First-principles data

When a free film of body-centred tetragonal (P42/mnm) ZnO (bare, surface-energy model (bulk + surface energies only)) is calculated with r2SCAN on r2SCAN+rVV10 geometries (remark: the same calculation in r2SCAN+rVV10 missed its lab check; rough under about 2 nm), the thickness below which it is more stable than the wurtzite (P63mc) phase (at that phase's density) is 1.6 nm.